Simulation summary

Crystal & Case & Theory & Remark & Result \\
\hline
single Mo adatom on the Al(111) surface whose outermost layer is one-quarter In & - & RPBE & the same calculation in r2SCAN+rVV10 missed its lab check on metal adatoms; the adatom is metastable, as it's lower once it enters or rearranges the surface; functionals disagree on its spin; the added element's arrangement is assumed & adsorption energy from the free atom (negative if bound) -3.496 eV \\
a-InGaO (In:Ga = 3:1) & O atom (bonded to 2 In and 1 Ga; 2.65 Å from the defect) at an O vacancy holding two H (charge 0; as two H on metals; the missing O was bonded to 2 In and 2 Ga; nearest metals Ga at 1.8 Å, In at 2.3 Å, Ga at 2.5 Å, In at 2.6 Å and Ga at 3.5 Å) & HSE06 on r2SCAN geometries & such values missed their lab check; a learned potential made the glass & quadrupole coupling C_Q of ¹⁷O 6.25 MHz \\
OH-terminated α-Al₂O₃(0001) with a bridging-OH coverage of 15.3 per nm² & reaction O-H* + Ni(acac)2 → O-Ni(acac)* + Hacac (first ligand exchange), 1.37 nm² surface cell & r2SCAN+rVV10 & - & zero-point correction to the transition-state energy (relative to the separated reactants) -0.06 eV; zero-point correction to the reaction energy (from the separated reactants to the separated products) -0.04 eV \\
MoO₂I₂* → MoO₂I* + I* on the Si-terminated Mo₅Si₃(110) surface & - & rev-vdW-DF2 & this method puts whole depositions too far uphill & reaction energy (each species adsorbed separately) -0.78 eV \\